Formula  Symmetry  Functional  Result
monoclinic Ba₃CrZr₂O₉  C2/m  HSE  magnitude of the largest Cr magnetic moment within atomic spheres 1.72 μB
trigonal BaSb(PO₄)₂  P3̄  r²SCAN  magnitude of the Sb spin magnetic moment with spin-orbit coupling 0.19 μB
rhombohedral MgPtF₆  R3̄  r²SCAN  pressure coefficient of the band gap dE_g/dP 52.6 meV/GPa; calculated volume deformation potential of the band gap a_V -1.75 eV; calculated hydrostatic deformation potential of the lowest direct gap (dE/d ln V) -1.75 eV; K 33.3 GPa
rhombohedral Cs₂PbV₂O₇  R3̄m  r²SCAN  mean Bader basin volume V_Bader of Cs 36.4 Å^3; mean Bader basin volume V_Bader of Pb 21.8 Å^3; mean Bader basin volume V_Bader of V 7.6 Å^3; mean Bader basin volume V_Bader of O 18.7 Å^3